With PBEsol, we obtain for the Ir_Cu^{0} defect in Cu1 Ir7 [Fm-3m] (32-atom cell) a DOS near EF (about ±0.4 eV) of 1.012 states/eV per atom.

Calculations on the (11-20) surface of ordered Mg0.2Cd0.8Te [R3m] (6.9 Å film) with SG4 (remark: doubtful: it includes the strain energy of another functional's geometry) yield a surface energy γ of 0.27 J/m².

With r²SCAN+rVV10, we obtain for Sb substituting for Sn (site 1 of 3) in Sn5Te6 [C2/m] (1 in 15) a substitution energy E_sub of 0.32 eV.

With HSE06, we obtain for the (100) surface of Mg3 S1 Se2 [Immm] (7.6 Å film) a computed Eg^dir of 2.402 eV.

With r2SCAN, we obtain for the Si_Ge defect in Ge1 Sc3 Te2 [C2/c] (1 in 6) a DOS near EF (about ±0.4 eV) of 0.392 states/eV per atom.

With HSE06, we obtain for the W_Te^{0} defect in a sheet of S1 Te1 W1 (48-atom cell) a geometric thickness (center to center of the outermost atoms) of 3.606 Å, an average outward movement of the atoms coordinating the defect site of -0.018 Å and a greatest distance moved by any host atom of 0.216 Å.

With SCAN, we obtain for IrInO4 [I41md] a DOS near EF (about ±0.4 eV) of 0.515 states/eV per atom.

Calculations on the (100) surface of N1 Sc1 Ti1 [Pnma] (10.6 Å film) with vdW-DF-cx (remark: doubtful: the cells may differ in a second way, such as a distortion that only some of them made, so their differences needn't come from the stated change) yield a WF of 3.46 eV.

Calculations on the V_Cu^{0} defect in Cs1 Cu1 F3 [I4/mcm] (30-atom cell) with r2SCAN yield an average outward movement of the atoms coordinating the defect site of 0.572 Å and a greatest distance moved by any host atom of 0.949 Å.

With PBEsol, we obtain for Se substituting for O in Ra2YOsO6 [Fm-3m] (1 in 18) (remark: not the ground state; doubtful: the moment doesn't fit the electron count, so bands are partly filled on this k-mesh) a DOS near EF (about ±0.4 eV) of 0.320 states/eV per atom, a degree of spin polarisation around EF of 28.77 %, a total spin magnetic moment of the cell of 7.764 μB and a largest single-site spin moment (m_max) of 1.394 μB.

Calculations on Ge1 Pd1 Se4 [P2/m] with rVV10 yield a mean layer spacing of 5.751 Å.

Calculations on Bi substituting for Ge in NbGe2 [P3212] (1 in 18) with HSE06 yield a substitution energy E_sub of 1.86 eV.

With r²SCAN+rVV10, we obtain for the (010) surface of Mg2 O4 Zr1 [C2/m] (5.0 Å film) an E_vac − E_VBM of 3.93 eV.

With HSE06, we obtain for the Te_i^{0} defect in Al1 Ni6 Te2 [Cm] (36-atom cell, from the pure elements) (remark: doubtful: it includes the strain energy of another functional's geometry) a formation energy of 1.87 eV.

Calculations on the Sr_Ca defect in Ca6 N1 S1 Sn2 [Fm-3m] (1 in 18) with BEEF-vdW (remark: doubtful: it includes the strain energy of another functional's geometry) yield a substitution energy E_sub of 0.23 eV.

With r2SCAN, we obtain for Ag1 Cu1 Sb1 [P4/nmm] a DOS near EF (about ±0.2 eV) of 0.323 states/eV per atom.